DFT results

[HSE06//r2SCAN+rVV10] initially bare tetragonal SrTiO3(001), SrO-ended, after replacing 7.4 O per nm² by S, 1.21 nm² cell (remark: a rebuilt layer, which a real surface needn't reach): E_VBM − E_vac for the upper half of the slab = -5.58 eV, CBM of the slab's upper half vs. vacuum = -3.52 eV
[r2SCAN+rVV10] 4H-SiC(000-1), with one H on each top C atom, after adsorbing 4.1 H per nm², 0.98 nm² cell (remark: a rebuilt layer, which a real surface needn't reach; on the hexagonally stacked one of this polytype's two terraces; this method missed its lab check on level shifts): E_VBM − E_vac for the upper half of the slab = -4.57 eV, CBM of the slab's upper half vs. vacuum = -1.63 eV
[HSE06//r2SCAN+rVV10] Ge(110)-H surface (one H on each top Ge atom) at an adsorbed HCl coverage of 2.2 per nm², in-plane supercell area: 1.36 nm2 (remark: a rebuilt layer, which a real surface needn't reach; r2SCAN+rVV10 missed its lab check on level shifts): E_VBM − E_vac for the upper half of the slab = -5.23 eV, CBM of the slab's upper half vs. vacuum = -3.71 eV
[r2SCAN+rVV10] GaN(10-10), with one OH on each top Ga and one H on each top N, after adsorbing 6.1 HCl per nm², 0.99 nm² cell (remark: a rebuilt layer, which a real surface needn't reach): E_VBM − E_vac for the upper half of the slab = -7.26 eV, CBM of the slab's upper half vs. vacuum = -4.69 eV
[r2SCAN+rVV10] initially bare diamond(100), with symmetric dimers (2×1), after adsorbing 15.8 HF per nm², in-plane supercell area: 1.01 nm2 (remark: r2SCAN+rVV10's magnetism here may be an artefact; this method missed its lab check on level shifts): E_VBM − E_vac for the upper half of the slab = -7.09 eV, CBM of the slab's upper half vs. vacuum = -1.95 eV